At the r2SCAN meta-GGA level, La5Si3P (P63/mcm) shows a mean Bader charge (La) of 1.45 e, a mean Bader charge (Si) of -1.87 e and a mean Bader charge (P) of -1.64 e.
According to r2SCAN+rVV10, ordered Na1.5Li0.5ThSe3 (C2/m) has an electrons per atom (filled shells, Th 6d) of 2.3, an electrons per atom (filled shells, Th 5f) of 0.6, a band centre from the valence band top (filled shells, Th 5f) of -0.69 eV, an electrons per atom (filled shells, Se 4p) of 4.8 and a band centre from the valence band top (filled shells, Se 4p) of -1.18 eV.
At the r2SCAN meta-GGA level, Ga6Y2Sr (P6/mmm) shows a field gradient Vzz (Ga) of 1.76 ×10²¹ V/m², a field gradient's asymmetry (Ga) of 0.79, a quadrupole coupling size (Ga) of 7.29 MHz and a highest NQR line (Ga) of 4.01 MHz.
According to HSE06 hybrid DFT, C20H12Cl2HgN2 (P2/c) has a calculated band gap of 2.8 eV.
According to r2SCAN meta-GGA, In4Ti2Zr (I4/mmm) has a unscreened plasma energy of free electrons of 3.09 eV, a lowest plasmon of 13.45 eV, a sunlight absorbed by an opaque piece of 50 %, a daylight through a 10 nm film of 27 %, a width of hyperbolic range of 0.00 eV and a mean interband ε2 from 800 to 2500 nm of 26.
According to r2SCAN meta-GGA, Zn3BeS4 (R3m) has an electron mass (in the ab plane) of 0.24 m_e and an electron mass (along c) of 0.24 m_e.
According to r2SCAN meta-GGA, Zn3MgSb3 (R-3) has a shear modulus of 16.1 GPa, a Young's modulus of 42.8 GPa, a Poisson ratio of 0.33, a density of 5.70 g/cm³, a hydrostatic bulk modulus of 41.0 GPa and a universal anisotropy index of 0.47.
At the r2SCAN meta-GGA level, RhCaSr2O6 (Fm-3m) shows an electrons per atom (filled shells, Rh 4d) of 6.3, a band centre from the valence band top (filled shells, Rh 4d) of -5.12 eV, an electrons per atom (filled shells, O 2p) of 5.1 and a band centre from the valence band top (filled shells, O 2p) of -2.08 eV.